Simulation summary

Crystal; Symmetry; Case; Theory; Lattice constant a [angstrom]; Lattice parameter c [angstrom]; ⟨d⟩ from the doped site to its 7 NNs [angstrom]; per-atom volume change ΔV/V0 [%]
alpha-elemental boron; R3̄m; Co at a substitutional site (Co_B) (7-fold site), 1 in every 48 substituted; DFT-r2SCAN; 4.950; 12.54; 2.005; 1.197